Computed values

A surface In atom (bonded to 5 O, and to Cl of the adsorbate; 1.2 Å below the adsorbate-free surface's top heavy atom) beside intact adsorbed TaCl5 on a-InGaZnO₄ (6.9 OH/nm²) (surface concentration Γ = 0.86 nm⁻²) was studied in r²SCAN+rVV10 (remark: one small patch, and a learned potential made the glass; the surface is metastable, as it has a lower form; at best metastable, as a reacted form is lower; a bond of the surface opens), where its shortest bond length In-O equals 2.04 Å, its longest bond length In-O equals 2.26 Å and its bond length In-Cl (to the adsorbate) equals 2.59 Å.